Formula; Space group; Case; Functional; V/N [A^3/atom]
B2NP; P-6m2; pressurized to 1.5 GPa; PBE+D3(BJ); 11.6